DFT results

BaAgGaSn2 (I4mm) | PBEsol | resistivity times mean free path, ρλ (in the basal plane) 13.86 10⁻¹⁶ Ω m² | resistivity times mean free path, ρλ (along c) 29.41 10⁻¹⁶ Ω m² | Poisson's ratio (Hill average) 0.316 | longitudinal speed of sound in a polycrystal 3.476 km/s | transverse speed of sound in a polycrystal 1.802 km/s | elastic Debye temperature 203.4 K